compound & space group & functional & result \\
\hline
CsPbSeF & R-3m & r²SCAN shifted to the HSE06 gap with spin–orbit coupling & n_o(589 nm) 2.77; index of refraction along c at a wavelength of 589 nm 2.34 \\
K₃CeHo₂S₆ & C2/m & r²SCAN+rVV10 shifted to the HSE06 gap & RI (λ = 589 nm, ⊥ ab plane) 1.99; refractive index along the a axis at 589 nm 2.09; refractive index n_b at 589 nm 2.09 \\
RbCeZnS₃ & Cmcm & r²SCAN+rVV10 shifted to the HSE06 gap & refractive index along the a axis at 589 nm 2.10; refractive index n_b at 589 nm 1.98; index of refraction along c at a wavelength of 589 nm 2.09 \\
Ba₃InSe₄Cl & I4/mcm & r²SCAN+rVV10 shifted to the HSE06 gap & n_o(589 nm) 2.37; index of refraction along c at a wavelength of 589 nm 2.46 \\